Simulation summary

rev-vdW-DF2 predicts that a neutral H interstitial defect (H_i) in Sr3Al2SnO9 [P-3m1] (45 atoms per supercell, pure elements as reference) (remark: doubtful: it includes the strain energy of another functional's geometry) has a formation energy E_f of -1.14 eV.
r²SCAN predicts that a neutral H interstitial defect (H_i) in Ti2Rh9Cu [P4/mmm] (48 atoms per supercell, pure elements as reference) has a formation energy E_f of -0.05 eV.
MACE-MPA-0 (machine-learned potential) gives a neutral Mo-on-Se antisite (site 4 of 4) in WTiMo2Se8 [Imm2] (24-atom cell, from the pure elements) (remark: doubtful: it includes the strain energy of another functional's geometry) a formation energy E_f of 3.61 eV.
r²SCAN+SOC gives a neutral Si monovacancy (V_Si) (next to 1 Ge, 3 Hf, 4 Si and 2 Ti) in Hf2Ti2GeSi7 [C2] (24 atoms per supercell, pure elements as reference) (remark: doubtful: it includes the strain energy of another functional's geometry) a formation energy E_f of 2.25 eV.